Q: What does r²SCAN give for Zn7Ag (P-6m2)?
A: The mean atomic volume is 14.5 Å^3/atom.

Task: estimate the Stillinger-Weber (force field) result for ordered CdS0.75Se0.25 (Amm2).
Answer: mean atomic volume 25.5 Å^3/atom

Task: estimate the PBE+D3(BJ) result for LaTe3 (Cmcm).
Answer: mean atomic volume 31.2 Å^3/atom

Task: estimate the r²SCAN result for HgCd2MgSe4 (Pmm2).
Answer: mean atomic volume 28.3 Å^3/atom